low-density amorphous InGaZnO₄ (5.24 g/cm³), O atom (bonded to 2 In, 1 Ga and 1 Zn; 3.35 Å from the defect) at an O vacancy holding two H (charge +2; as one H on metal and a hydroxyl; the missing O was bonded to 2 Ga and 2 Zn; nearest metals Ga at 1.8 Å, Ga at 1.9 Å, Zn at 2.6 Å, Zn at 3.4 Å and Zn at 3.6 Å) / r2SCAN meta-GGA (remark: such values missed their lab check; a learned potential made the glass; includes a lasting rearrangement of the glass) / ¹⁷O C_Q: 4.44 MHz / quadrupolar asymmetry: 0.29